First-principles data

near-interfacial C_i defect in the SiO₂-on-4H-SiC(11-20) structure, in SiO₂ (amorphous), d = 0.9 Å from interface 1, bonded neighbours 1 C + 2 Si and 1 C + 2 Si in charge states +2 and -2, respectively | HISS (remark: one site in one model; its depth differs with its charge; the same calculation in HSE06 missed its lab check) | defect level (+2/+1) above EV of 4H-SiC 0.31 eV